Computed values

formula & space group & system & functional & remark & result \\
\hline
ZrTi7Se8 & Cm & - & PET-MAD-S 1.6 (machine-learned potential) & - & formation energy -1.29 eV/atom \\
orthorhombic BaAgCdGe$_{2}$ & F222 & - & DFT (PBEsol) & doubtful: it relaxed to a cell whose proportions differ from the given one's by over 8% & density of states within about 0.4 eV of the Fermi level 0.271 states/eV per atom \\
tetragonal Ta$_{4}$CrFe$_{3}$ & P4/mmm & neutral iron vacancy defect (site 1 of 2), 32-atom cell & DFT (PBEsol) & - & density of states within about 0.4 eV of the Fermi level 0.848 states/eV per atom; spin polarisation near the Fermi level 30.76 %; net spin moment of the cell 5.366 μB; largest spin moment on one atom 1.000 μB \\
rhombohedral Pt$_{2}$NiAl$_{3}$ & R3m & substitutional indium on the aluminum site (site 1 of 3), 1 in 12 & DFT (r2SCAN) & - & density of states within about 0.4 eV of the Fermi level 0.490 states/eV per atom \\
tetragonal Cr$_{4}$Fe$_{5}$ & I4/mmm & substitutional vanadium on the chromium site, 1 in 12 & DFT (r2SCAN) & doubtful & lattice constant a 8.593 Å; lattice constant c 2.912 Å; mean distance from the doped site to its 14 nearest neighbours 2.654 Å; change in volume per atom 4.226 % \\
orthorhombic Zr$_{2}$TiN & Immm & neutral carbon in an interstitial position, 36-atom cell, from the pure elements & PET-OMat-S (machine-learned potential) & - & formation energy -1.91 eV \\
tetragonal ZrPd$_{2}$Au (100) & I4/mmm & 4.0 Å film & SCAN+rVV10 & - & density of states within about 0.2 eV of the Fermi level 0.987 states/eV per atom \\
tetragonal Nb$_{2}$VAu$_{2}$ (001) & I4/mmm & 15.2 Å film & DFT (r2SCAN) & - & work function 4.78 eV \\
LiCd2GaTe4 & I-42m & - & hybrid DFT (HSE06) & - & theoretical band gap 2.07 eV \\
Ba3Pt7Pd2 & C2/m & neutral Ba interstitial, 36-atom cell, from the pure elements & r2SCAN+SOC & doubtful: it includes the strain energy of another functional's geometry & formation energy 3.59 eV \\
tetragonal LaIrSn$_{3}$ (100) & I4mm & 11.9 Å film & HSE12s & - & theoretical band gap 0.00 eV \\
Au5Ag4 & I4/mmm & - & DFT (r2SCAN) & - & lattice constant a 8.764 Å; lattice constant c 4.075 Å; density 15.03 g/cm³; mean distance to the nearest neighbour 2.892 Å; shortest distance between two atoms 2.886 Å \\
rhombohedral V$_{2}$Mn$_{3}$CoSi$_{2}$ & R3m & substitutional gallium on the cobalt site, 1 in 4 & DFT (PBEsol) & - & substitution energy 2.06 eV \\
monoclinic BaAs$_{2}$P & C2/m & - & hybrid DFT (HSE06) & - & volume 27.0 Å³/atom \\
orthorhombic TiTaNi$_{2}$Si$_{2}$ & Amm2 & neutral silicon vacancy defect (10-fold site), 24-atom cell & HSEsol & - & density of states within about 0.4 eV of the Fermi level 0.446 states/eV per atom \\
Ru3Pt5Al8 & Pm-3m & - & LAK & - & theoretical band gap 0.00 eV \\